{"formula": "BaGa4Si3 (barium gallium silicide)", "sg": "P4/mmm", "xc": "DFT-PBEsol", "resistivity ρ at 300 K [micro-ohm cm]": 13.5}
{"formula": "LaNiZnSi (lanthanum nickel zinc silicide)", "sg": "R3m", "xc": "DFT-PBEsol", "resistivity ρ at 300 K [micro-ohm cm]": 44.9}
{"formula": "ZrPtPd2", "sg": "P4/mmm", "xc": "DFT-r2SCAN", "resistivity ρ at 300 K [micro-ohm cm]": 13.8}
{"formula": "Ba-Al-Au-Zn compound BaAlAu2Zn", "sg": "I-4m2", "xc": "DFT-PBEsol", "resistivity ρ at 300 K [micro-ohm cm]": 27.9}
{"formula": "Mo-Rh compound MoRh", "sg": "P4/mmm", "xc": "DFT-r2SCAN", "resistivity ρ at 300 K [micro-ohm cm]": 6.7}
{"formula": "BCo2GeY", "sg": "I4mm", "xc": "DFT-PBEsol", "resistivity ρ at 300 K [micro-ohm cm]": 14.2}
{"formula": "Mg-Ir-Rh-Sn compound Mg3Ir2RhSn3", "sg": "P-62m", "xc": "DFT-PBEsol", "resistivity ρ at 300 K [micro-ohm cm]": 22.6}
{"formula": "Pd5AgS (palladium silver sulfide)", "sg": "P4/mmm", "xc": "DFT-r2SCAN", "resistivity ρ at 300 K [micro-ohm cm]": 19.2}
{"formula": "Y2AgGe (yttrium silver germanide)", "sg": "Amm2", "case": "using the Y2AgSi cell parameters", "xc": "DFT-PBEsol", "resistivity ρ at 300 K [micro-ohm cm]": 50.3}
{"formula": "SrMg2PtGe (strontium magnesium platinum germanide)", "sg": "I4mm", "xc": "DFT-PBEsol", "resistivity ρ at 300 K [micro-ohm cm]": 16.0}
{"formula": "CoSi2", "sg": "Cmce", "measured": "CoSi2 (fluorite, Fm-3m): resistivity 15 μΩ cm (298 K, approximate)", "xc": "DFT-PBEsol", "resistivity ρ at 300 K [micro-ohm cm]": 8.7}
{"formula": "ordered Ba0.75Ca0.25", "sg": "Fm-3m", "case": "using the Ba3Sr cell parameters", "xc": "DFT-r2SCAN", "remark": "doubtful", "resistivity ρ at 300 K [micro-ohm cm]": 114.4}
{"formula": "NbW3", "sg": "P42/mmc", "xc": "DFT-PBEsol", "resistivity ρ at 300 K [micro-ohm cm]": 27.9}
{"formula": "HfVInC (hafnium vanadium indium carbide)", "sg": "P-3m1", "case": "using the TiVInC cell parameters", "xc": "DFT-PBEsol", "resistivity ρ at 300 K [micro-ohm cm]": 34.0}
{"formula": "Hf-Ni-Au compound Hf2NiAu", "sg": "P4mm", "xc": "DFT-r2SCAN", "resistivity ρ at 300 K [micro-ohm cm]": 21.6}
{"formula": "Ta-W compound TaW7", "sg": "P4/mmm", "xc": "DFT-r2SCAN", "resistivity ρ at 300 K [micro-ohm cm]": 5.3}
{"formula": "Pd-Ag compound PdAg3", "sg": "I4/mmm", "xc": "DFT-PBEsol", "resistivity ρ at 300 K [micro-ohm cm]": 1.8}
{"formula": "Zr2MgIn", "sg": "Cmmm", "xc": "DFT-r2SCAN", "resistivity ρ at 300 K [micro-ohm cm]": 21.2}
{"formula": "Zr-Cu-Al compound ZrCuAl2", "sg": "P4/mmm", "xc": "DFT-r2SCAN", "resistivity ρ at 300 K [micro-ohm cm]": 14.0}
{"formula": "Ru-Ir compound RuIr2", "sg": "I4/mmm", "case": "using the RuPt2 cell parameters", "xc": "DFT-r2SCAN", "resistivity ρ at 300 K [micro-ohm cm]": 9.6}
{"formula": "Zr3C2 (zirconium carbide)", "sg": "C2/m", "case": "using the Ti3C2 cell parameters", "xc": "DFT-r2SCAN", "resistivity ρ at 300 K [micro-ohm cm]": 23.0}
{"formula": "Sc6Sn2C", "sg": "P-3m1", "xc": "DFT-PBEsol", "resistivity ρ at 300 K [micro-ohm cm]": 76.3}
{"formula": "Mg-Nb-Zn compound MgNbZn2", "sg": "Fm-3m", "xc": "DFT-PBEsol", "resistivity ρ at 300 K [micro-ohm cm]": 37.7}
{"formula": "PdZn3", "sg": "Cmcm", "xc": "DFT-r2SCAN", "resistivity ρ at 300 K [micro-ohm cm]": 10.2}